Crystal	Space group	Functional	Result
SrSbSe2F	P4/nmm	r²SCAN+rVV10	layer thickness between outermost nuclei 11.21 Å; layer strain when freed -0.3 %; layer spacing in the crystal 14.32 Å; shortest contact between layers 3.49 Å
Pt1 S6 Ta2	C2/m	r²SCAN+rVV10	layer thickness between outermost nuclei 3.63 Å; layer spacing in the crystal 5.87 Å; shortest contact between layers 3.40 Å
dicopper selenide	C2/m	r²SCAN+rVV10	layer thickness between outermost nuclei 3.96 Å; layer spacing in the crystal 6.78 Å; shortest contact between layers 3.67 Å
CH5B9Br5Cs	P4/nmm	r²SCAN+rVV10	layer thickness between outermost nuclei 13.28 Å; layer strain when freed -0.7 %; layer spacing in the crystal 10.39 Å; shortest contact between layers 2.55 Å